First-principles data

[DFT-PBE] SnMg3O4, two-dimensional structure: computed direct gap E_g,dir = 2.498 eV
[LDA (VWN)] AlBNAs (space group P-6m2): computed direct gap E_g,dir = 0.846 eV